Calculated properties

Lu2Sc2Os in I4/mmm by DFT (PBEsol) => total magnetic moment per atom 0.00 μB/atom
Ca3Pd2H7 in I4/mmm by DFT (PBEsol) => total magnetic moment per atom 0.00 μB/atom
Li2Mg4Hf9N14 in C2/m by r2SCAN+rVV10 => total magnetic moment per atom 0.00 μB/atom
Mg2PdSb in Fm-3m by DFT (PBEsol) => total magnetic moment per atom 0.00 μB/atom
scandium aluminate in R3m by DFT (r2SCAN) => total magnetic moment per atom 0.00 μB/atom
BiCuHgS3 in Pc by r2SCAN+rVV10 => total magnetic moment per atom 0.00 μB/atom
SrCd4Ge3 in P4/mmm by DFT (r2SCAN) => total magnetic moment per atom 0.00 μB/atom
LiMgF3 in P-1 by DFT (r2SCAN) => total magnetic moment per atom 0.00 μB/atom
Ca2InS2Br3 in C2/m by r2SCAN+rVV10 => total magnetic moment per atom 0.00 μB/atom
Bi2OS2 in P4/nmm by rev-vdW-DF2 => total magnetic moment per atom 0.00 μB/atom
Na2TiSe2S in Imm2 by r2SCAN+rVV10 => total magnetic moment per atom 0.00 μB/atom
Na2PtTe2 in Cmc21 by DFT (r2SCAN) => total magnetic moment per atom 0.00 μB/atom
rubidium germanium iodide in P212121 by r2SCAN+rVV10 => total magnetic moment per atom 0.00 μB/atom
Ba2C6As in P-3m1 by r2SCAN+rVV10 => total magnetic moment per atom 0.00 μB/atom
GeTaN3 in Cc by DFT (r2SCAN) => total magnetic moment per atom 0.00 μB/atom
CuGaGe2P4 in Pmm2 by hybrid DFT (HSE06) => total magnetic moment per atom 0.00 μB/atom
CaY3Pd4 in Im-3m by DFT (PBEsol) => total magnetic moment per atom 0.00 μB/atom
PdBO2 in R-3m by DFT (r2SCAN) => total magnetic moment per atom 0.00 μB/atom
Cu2SeS in P-6m2 by vdW-DF3-opt2 => total magnetic moment per atom 0.00 μB/atom
KBa(N3)2F in I4/mcm by r2SCAN+rVV10 => total magnetic moment per atom 0.00 μB/atom
BaGaH5 in P21212 by DFT (r2SCAN) => total magnetic moment per atom 0.00 μB/atom
NIO5 in Cm by r2SCAN+rVV10 => total magnetic moment per atom 0.00 μB/atom
BaPaP2 in R-3m by DFT (PBEsol) => total magnetic moment per atom 0.00 μB/atom
CsYO2 in P63/mmc by r2SCAN+rVV10 => total magnetic moment per atom 0.00 μB/atom
trifluoramine oxide in P-3m1 by r2SCAN+D4 => total magnetic moment per atom 0.00 μB/atom
P2O3 in Fdd2 by hybrid DFT (HSE06) => total magnetic moment per atom 0.00 μB/atom
NaCuIn2O4 in P-3m1 by DFT (r2SCAN) => total magnetic moment per atom 0.00 μB/atom
InAlO3 in P63/mmc by DFT (r2SCAN) => total magnetic moment per atom 0.00 μB/atom
wurtzite-stannite Cu2CdSiSe4 by DFT (r2SCAN) => total magnetic moment per atom 0.00 μB/atom
Chevrel-phase BaMo6S8 by DFT (r2SCAN) => total magnetic moment per atom 0.13 μB/atom
Ac2CoAlO6 in Fm-3m by r2SCAN+U => total magnetic moment per atom 0.00 μB/atom
K2LuScS4 in P2/c by hybrid DFT (HSE06) => total magnetic moment per atom 0.00 μB/atom